{"compound": "C14H26CdN2O12", "space_group": "P-1", "method": "r2SCAN+rVV10", "energy separation ΔE to the next valence band [eV]": 0.00}